tetragonal Na4PtO4 (#87) by HSE06 => heat of formation -1.08 eV/atom
cubic ZrTaNi4 (#216) by BEEF-vdW => heat of formation -0.28 eV/atom
monoclinic CaMg2Zn9 (#12) by optB88-vdW (remark: doubtful: it includes the strain energy of another functional's geometry) => heat of formation -0.24 eV/atom
Ca4GeTeSe4 (I4/m) by vdW-DF3-opt2 (remark: doubtful: it includes the strain energy of another functional's geometry) => heat of formation -1.64 eV/atom
tetragonal Sc2RuZn2 (#139) by HSE06 (remark: doubtful: it includes the strain energy of another functional's geometry) => heat of formation -0.53 eV/atom
Zn2HgIn3P3S3 (Cm) by PBEsol => heat of formation -0.38 eV/atom
orthorhombic VCrFe10Pd4 (#65) by r2SCAN (remark: doubtful: it includes the strain energy of another functional's geometry) => heat of formation 0.06 eV/atom
tetragonal TiNi3Al4 (#139) by r2SCAN => heat of formation -0.54 eV/atom